Computed values

HISS + transition-state theory with a kT/h prefactor gives an O dangling bond with two Al back bonds close to the interface of amorphous Al2O3 on monolayer MoS2 (2.1 Å into the amorphous Al2O3 from interface 2, total charge 0, reaction: O-H → bare O + H on a nearby anion) (remark: one path at one site in one model; not checked against measurements) a base-10 logarithm of the zero-point-corrected forward rate in s⁻¹ at 125 °C of -4.6, a base-10 logarithm of the zero-point-corrected forward rate in s⁻¹ at 400 °C of 2.8, a log10(k_reverse [s⁻¹]) at 125 °C, incl. ZPE of 8.5 and a log10(k_reverse [s⁻¹]) at 400 °C, incl. ZPE of 10.5. r2SCAN+rVV10 + transition-state theory with a kT/h prefactor gives a Si dangling bond with two Si and one O back-bonds near the SiO2/Si(001) interface (model 3) (0.7 Å into the Si from interface 2, total charge 0, reaction: Si-H + H′2 → Si-H′ + HH′) (remark: one path at one site in one model; the same calculation in HSE06 missed its lab check) a base-10 logarithm of the zero-point-corrected forward rate in s⁻¹ at 125 °C of -4.7 and a base-10 logarithm of the zero-point-corrected forward rate in s⁻¹ at 400 °C of 2.7. r2SCAN+rVV10 + transition-state theory with a kT/h prefactor predicts that a Si dangling bond (backed by two Si and one Ge, a centre of the Pb family) near the interface of SiO2 on Si0.75Ge0.25(001) strained to Si (0.9 Å into the Si0.75Ge0.25 from interface 1, total charge 0, reaction: Si-H + NH3 → Si-NH2 + H2) (remark: one path at one site in one model; not checked against measurements) has a base-10 logarithm of the zero-point-corrected forward rate in s⁻¹ at 125 °C of -3.9, a base-10 logarithm of the zero-point-corrected forward rate in s⁻¹ at 400 °C of 3.2, a log10(k_reverse [s⁻¹]) at 125 °C, incl. ZPE of -4.1 and a log10(k_reverse [s⁻¹]) at 400 °C, incl. ZPE of 3.1. r2SCAN+rVV10 + transition-state theory with a kT/h prefactor predicts that a near-interface C dangling bond with three Si back-bonds at Al2O3/4H-SiC(0001) (0.9 Å into the 4H-SiC from interface 2, the C face, (000-1), of 4H-SiC against Al2O3, total charge 0, reaction: C-H + H′2 → C-H′ + HH′) (remark: one path at one site in one model; the same calculation in HSE06 missed its lab check) has a base-10 logarithm of the zero-point-corrected forward rate in s⁻¹ at 125 °C of -4.2, a base-10 logarithm of the zero-point-corrected forward rate in s⁻¹ at 400 °C of 3.0, a log10(k_reverse [s⁻¹]) at 125 °C, incl. ZPE of -4.2 and a log10(k_reverse [s⁻¹]) at 400 °C, incl. ZPE of 3.0. r2SCAN+rVV10 + transition-state theory with a kT/h prefactor gives a regular Hf-O bond near the interface of HfO2/nitrided SiO2 on Si(001) (1.1 Å into the amorphous SiO2 from interface 2, the first interface of SiO2 with HfO2, total charge 0, reaction: Hf-O + HF → Hf-F + H-O) (remark: one path at one site in one model; may include a change elsewhere in the stack; not checked against measurements) a base-10 logarithm of the zero-point-corrected forward rate in s⁻¹ at 125 °C of -8.5 and a base-10 logarithm of the zero-point-corrected forward rate in s⁻¹ at 400 °C of 0.4. r2SCAN + transition-state theory with a kT/h prefactor gives V_O near the interface of HfO2/SiO2 on Si0.75Ge0.25(001) pseudomorphically strained to Si (1.2 Å into the amorphous SiO2 from interface 1, the upper (001) face of Si0.75Ge0.25 against SiO2, total charge 0, reaction: Si-Si + H2O → Si-OH + H-Si) (remark: one path at one site in one model; may include a change elsewhere in the stack; not checked against measurements) a base-10 logarithm of the zero-point-corrected forward rate in s⁻¹ at 125 °C of 5.6, a base-10 logarithm of the zero-point-corrected forward rate in s⁻¹ at 400 °C of 8.8, a log10(k_reverse [s⁻¹]) at 125 °C, incl. ZPE of -20.8 and a log10(k_reverse [s⁻¹]) at 400 °C, incl. ZPE of -6.8. HISS + transition-state theory with a kT/h prefactor predicts that an O dangling bond with two Hf back bonds close to the interface of amorphous HfO2 on monolayer MoS2 (1.2 Å into the amorphous HfO2 from interface 1, total charge 0, reaction: O-H → bare O + H on a nearby anion) (remark: one path at one site in one model; not checked against measurements) has a base-10 logarithm of the zero-point-corrected forward rate in s⁻¹ at 125 °C of 1.5 and a base-10 logarithm of the zero-point-corrected forward rate in s⁻¹ at 400 °C of 6.4. HISS + transition-state theory with a kT/h prefactor predicts that a Ga dangling bond (backed by three N) near the interface of Al2O3 on Al0.25Ga0.75N(0001) (0.9 Å into the Al0.25Ga0.75N from interface 1, the Ga face, (0001), of Al0.25Ga0.75N against Al2O3, total charge 0, reaction: Ga-H → bare Ga + H on a nearby anion) (remark: one path at one site in one model; not checked against measurements) has a base-10 logarithm of the zero-point-corrected forward rate in s⁻¹ at 125 °C of -20.6, a base-10 logarithm of the zero-point-corrected forward rate in s⁻¹ at 400 °C of -6.7, a log10(k_reverse [s⁻¹]) at 125 °C, incl. ZPE of 3.9 and a log10(k_reverse [s⁻¹]) at 400 °C, incl. ZPE of 7.8. RPBE + transition-state theory with a kT/h prefactor predicts that a dangling bond on a Ge atom back-bonded to two Ge and one Si, near the interface between SiO2 and unstrained Si0.25Ge0.75(001) (0.5 Å into the Si0.25Ge0.75 from interface 2, total charge 0, reaction: Ge-H → H in one of that atom's back bonds) (remark: one path at one site in one model; the same calculation in HSE06 missed its lab check) has a base-10 logarithm of the zero-point-corrected forward rate in s⁻¹ at 125 °C of -2.1 and a base-10 logarithm of the zero-point-corrected forward rate in s⁻¹ at 400 °C of 4.3. r2SCAN + transition-state theory with a kT/h prefactor gives a Ge dangling bond with mixed back-bonding (two Si, one Ge) near SiO2-covered relaxed Si0.5Ge0.5(001) (0.9 Å into the Si0.5Ge0.5 from interface 1, total charge 0, reaction: Ge-H → H in one of that atom's back bonds) (remark: one path at one site in one model; the same calculation in HSE06 missed its lab check) a base-10 logarithm of the zero-point-corrected forward rate in s⁻¹ at 125 °C of -6.4 and a base-10 logarithm of the zero-point-corrected forward rate in s⁻¹ at 400 °C of 1.7. HSE06 + transition-state theory with a kT/h prefactor gives an O vacancy near the interface of Al2O3 on cation-terminated In0.5Ga0.5As(001) (0.0 Å into the amorphous Al2O3 from interface 2, the lower cation-terminated (001) face of In0.5Ga0.5As against Al2O3, total charge +1, reaction: H in the O vacancy → the vacancy + H on a nearby anion) (remark: one path at one site in one model; not checked against measurements) a base-10 logarithm of the zero-point-corrected forward rate in s⁻¹ at 125 °C of -10.5 and a base-10 logarithm of the zero-point-corrected forward rate in s⁻¹ at 400 °C of -0.7. RPBE + transition-state theory with a kT/h prefactor predicts that V_O near the SiO2/Al0.25Ga0.75N interface on the polar faces of Al0.25Ga0.75N (1.1 Å into the amorphous SiO2 from interface 2, the N face, (000-1), of Al0.25Ga0.75N against SiO2, total charge 0, reaction: Si-Si + H2O → Si-OH + H-Si) (remark: one path at one site in one model; the bonds that change differ from those named; an end point may not be fully relaxed; more than one step, with one saddle converged; the reactants have a lower arrangement; not checked against measurements) has a base-10 logarithm of the zero-point-corrected forward rate in s⁻¹ at 125 °C of -14.4 and a base-10 logarithm of the zero-point-corrected forward rate in s⁻¹ at 400 °C of -3.0. HISS + transition-state theory with a kT/h prefactor predicts that V_O near the SiO2/GaN interface on the polar faces of GaN (3.0 Å into the amorphous SiO2 from interface 1, the Ga face, (0001), of GaN against SiO2, total charge 0, reaction: among the atoms of Si-Si + HF, a step that breaks Ga-F, Si-Si and O-H and forms Ga-H, Si-F and Si-F) (remark: one path at one site in one model; a more direct path may be much lower; more than one step, with one saddle converged; not checked against measurements) has a base-10 logarithm of the zero-point-corrected forward rate in s⁻¹ at 125 °C of -5.4, a base-10 logarithm of the zero-point-corrected forward rate in s⁻¹ at 400 °C of 2.3, a log10(k_reverse [s⁻¹]) at 125 °C, incl. ZPE of -22.4 and a log10(k_reverse [s⁻¹]) at 400 °C, incl. ZPE of -7.7. r2SCAN + transition-state theory with a kT/h prefactor gives a Si dangling bond (backed by one Ge, one O and one Si) near the interface of HfO2/SiO2 on Si0.5Ge0.5(001) strained to Si (0.4 Å into the Si0.5Ge0.5 from interface 4, the lower (001) face of Si0.5Ge0.5 against SiO2, total charge -1, reaction: Si-H + H in a bond of the channel → bare Si + H2) (remark: one path at one site in one model; the bonds that change differ from those named; the same calculation in HSE06 missed its lab check) a base-10 logarithm of the zero-point-corrected forward rate in s⁻¹ at 125 °C of -3.3, a base-10 logarithm of the zero-point-corrected forward rate in s⁻¹ at 400 °C of 3.6, a log10(k_reverse [s⁻¹]) at 125 °C, incl. ZPE of 6.7 and a log10(k_reverse [s⁻¹]) at 400 °C, incl. ZPE of 9.4. HSE06 + transition-state theory with a kT/h prefactor gives silicon dangling bond with two Si neighbors and one O neighbor, near the interface between Si(001) and Al2O3 (0.6 Å into the Si from interface 2, the lower (001) face of Si against Al2O3, total charge 0, reaction: Si-H → bare Si + H on a nearby anion) (remark: one path at one site in one model; this method missed its lab check) a base-10 logarithm of the zero-point-corrected forward rate in s⁻¹ at 125 °C of -13.2, a base-10 logarithm of the zero-point-corrected forward rate in s⁻¹ at 400 °C of -2.3, a log10(k_reverse [s⁻¹]) at 125 °C, incl. ZPE of 10.2 and a log10(k_reverse [s⁻¹]) at 400 °C, incl. ZPE of 11.6. HISS + transition-state theory with a kT/h prefactor gives vacant O site near the boundary between non-crystalline La2O3 and non-crystalline HfO2 (2.3 Å into the amorphous La2O3 from interface 1, total charge +1, reaction: H in the O vacancy → the vacancy + H on a nearby anion) (remark: one path at one site in one model; may include a change elsewhere in the stack; not checked against measurements) a base-10 logarithm of the zero-point-corrected forward rate in s⁻¹ at 125 °C of -14.4, a base-10 logarithm of the zero-point-corrected forward rate in s⁻¹ at 400 °C of -3.0, a log10(k_reverse [s⁻¹]) at 125 °C, incl. ZPE of 10.3 and a log10(k_reverse [s⁻¹]) at 400 °C, incl. ZPE of 11.6. r2SCAN + transition-state theory with a kT/h prefactor gives an O vacancy near the interface of nitrided SiO2 on the polar faces of 4H-SiC (0.4 Å into the amorphous SiO2 from interface 1, the Si face, (0001), of 4H-SiC against nitrided SiO2, total charge 0, reaction: Si-Si + HF → Si-F + H-Si) (remark: one path at one site in one model; may include a change elsewhere in the stack; not checked against measurements) a base-10 logarithm of the zero-point-corrected forward rate in s⁻¹ at 125 °C of 2.4, a base-10 logarithm of the zero-point-corrected forward rate in s⁻¹ at 400 °C of 6.9, a log10(k_reverse [s⁻¹]) at 125 °C, incl. ZPE of -16.8 and a log10(k_reverse [s⁻¹]) at 400 °C, incl. ZPE of -4.4. HSE06 + transition-state theory with a kT/h prefactor predicts that near-interface O vacancy in HfO2/Si(001) (2.7 Å into the amorphous HfO2 from interface 1, the upper (001) face of Si against HfO2, total charge +2, reaction: H in the O vacancy + H on a nearby anion → the vacancy + H2) (remark: one path at one site in one model; not checked against measurements) has a base-10 logarithm of the zero-point-corrected forward rate in s⁻¹ at 125 °C of 1.4 and a base-10 logarithm of the zero-point-corrected forward rate in s⁻¹ at 400 °C of 6.3. HSE06+D3(BJ) + transition-state theory with a kT/h prefactor gives an O vacancy near the interface of amorphous SiO2 on monolayer MoS2 (3.2 Å into the amorphous SiO2 from interface 1, total charge 0, reaction: Si-Si + H2 → Si-H + H-Si) (remark: one path at one site in one model; may include a change elsewhere in the stack; not checked against measurements) a base-10 logarithm of the zero-point-corrected forward rate in s⁻¹ at 125 °C of -16.8, a base-10 logarithm of the zero-point-corrected forward rate in s⁻¹ at 400 °C of -4.4, a log10(k_reverse [s⁻¹]) at 125 °C, incl. ZPE of -25.1 and a log10(k_reverse [s⁻¹]) at 400 °C, incl. ZPE of -9.3. r2SCAN + transition-state theory with a kT/h prefactor gives vacant O site near the boundary between non-crystalline La2O3 and non-crystalline SiO2 (1.2 Å into the amorphous SiO2 from interface 1, total charge +1, reaction: Si-H-Si → Si-Si + H on a nearby anion) (remark: one path at one site in one model; an end point may not be fully relaxed; not checked against measurements) a base-10 logarithm of the zero-point-corrected forward rate in s⁻¹ at 125 °C of -11.4 and a base-10 logarithm of the zero-point-corrected forward rate in s⁻¹ at 400 °C of -1.3.